When Ge2ICl3 (#8) is calculated with r²SCAN+rVV10, the magnetic moment is 0.00 μB/atom. We ran HSE06 hybrid DFT on KCd4P3 (#166) and found that its calculated least direct gap is 0.62 eV. We ran G0W0 from r²SCAN on fresnoite (Ba2TiSi2O8) and found that its least direct gap by G0W0 from r2SCAN is 7.13 eV and its excess of the least direct gap over the band gap by G0W0 from r2SCAN is 0.07 eV. When LiSr(CO3)F (#174) is calculated with r2SCAN meta-GGA, the density is 3.51 g/cm³, the energy above competing phases is 53 meV/atom and the cohesive energy is 5.53 eV/atom.